Computed values

Calculations on Al1 P1 S1 Se3 (P1) with r²SCAN+rVV10 yield a root-mean-square displacement of Al along one axis at 298 K of 0.106 Å, a root-mean-square displacement of P along one axis at 298 K of 0.096 Å, a root-mean-square displacement of Se along one axis at 298 K of 0.115 Å and a root-mean-square displacement of S along one axis at 298 K of 0.115 Å.

With r²SCAN with spin–orbit coupling, we obtain for Ca1 Ni9 Y2 (R3m) a MAE/V of -0.028 MJ/m³ and a magnetic anisotropy energy (MAE) of -0.0037 meV per magnetic atom.

Calculations on skutterudite IrAs3 with GW (G0W0 from r²SCAN) yield a calculated min. direct gap of 0.65 eV, a VBM quasiparticle weight Z of 0.77, a Z factor at the conduction band edge of 0.75, a calculated E_g^SOC of 0.68 eV and a calculated minimum direct band gap with spin-orbit coupling of 0.68 eV.

With r2SCAN, we obtain for Ga2 Pd1 Sr1 Zn1 (I-4m2) an elastic tensor component C12 of 22.1 GPa and an elastic tensor component C44 of 13.7 GPa.

Calculations on the 193Ir Mössbauer spectrum of Ir1 Y4 Zn3 (P4/mmm) with r2SCAN yield a quadrupole splitting (QS) at the Ir site of -0.26 mm/s, a main component V_zz of the EFG tensor at Ir of -1.71 ×10²¹ V/m² and a η_Q(Ir) of 0.00.

With r2SCAN, we obtain for Ce1 O1 S2 Sn1 (P4/nmm) a main component V_zz of the EFG tensor at Sn of -6.54 ×10²¹ V/m², a η_Q(Sn) of 0.00, a main component V_zz of the EFG tensor at O of 0.78 ×10²¹ V/m², a η_Q(O) of 0.21, an absolute value of the nuclear quadrupole coupling constant of oxygen of 0.485 MHz and an O NQR frequency ν_NQR (highest line) of 0.144 MHz.

Calculations on Mg2Ir5ZnP2 (P4/mbm) with r2SCAN yield a visible light transmittance of a 10 nm film of 26 %.

Calculations on B19 AuCd (Pmma) with r2SCAN yield a main component V_zz of the EFG tensor at Au of 1.56 ×10²¹ V/m², a η_Q(Au) of 0.88, an absolute value of the nuclear quadrupole coupling constant of gold of 20.7 MHz and an Au NQR frequency ν_NQR (highest line) of 11.6 MHz.

Calculations on antiperovskite Fe3SnC with r²SCAN with spin–orbit coupling yield a MAE/V of -0.12 MJ/m³ and a magnetic anisotropy energy (MAE) of -0.016 meV per magnetic atom.

With r²SCAN with spin–orbit coupling, we obtain for η-Mn3N2 (I4/mmm) a magnetic anisotropy energy (MAE) of -0.20 meV per magnetic atom.

With r2SCAN, we obtain for B1 K2 Li1 O3 (C2) a root-mean-square displacement of boron atoms along a at 298 K of 0.096 Å, a root-mean-square displacement of boron atoms along b at 298 K of 0.103 Å, a root-mean-square displacement of boron along the c axis at 298 K of 0.107 Å, a root-mean-square displacement of oxygen atoms along a at 298 K of 0.124 Å, a root-mean-square displacement of oxygen atoms along b at 298 K of 0.117 Å and a root-mean-square displacement of oxygen along the c axis at 298 K of 0.124 Å.

Calculations on Fe1 Ir2 Rh1 (P4/mmm) with r2SCAN yield a main component V_zz of the EFG tensor at Ir of 4.95 ×10²¹ V/m² and a η_Q(Ir) of 0.00.

Calculations on Ba1 Dy1 Fe4 O7 (P2_1) with r2SCAN yield a Curie temperature T_C neglecting the 4f magnetic moments of 95 K, a mean-field transition temperature T_MF without 4f moments of 334 K, a total magnon bandwidth W_mag of 64 meV, a magnon stiffness of 282 meV Å² and an exchange constant A of 0.62 pJ/m.

With r²SCAN+rVV10, we obtain for C4H12AuN (P4/nmm) an absolute value of the nuclear quadrupole coupling constant of gold of 3.01 MHz and an Au NQR frequency ν_NQR (highest line) of 1.51 MHz.

Calculations on N2 Pt1 S2 (C2/m) with r²SCAN with spin–orbit coupling yield an undoped electrical conductivity over relaxation time along the best-conducting direction at 900 K of 0.00044 ×10¹⁸ per Ω m s, an undoped σ/τ along the second-best conducting axis at 900 K of 0.00041 ×10¹⁸ per Ω m s and an undoped σ/τ along the least conducting axis at 900 K of 9.9e-06 ×10¹⁸ per Ω m s.

Calculations on Ir1 Mg1 Ni2 O6 (R3) with r²SCAN+U yield an absolute value of the nuclear quadrupole coupling constant of iridium of 87.4 MHz and an Ir NQR frequency ν_NQR (highest line) of 43.7 MHz.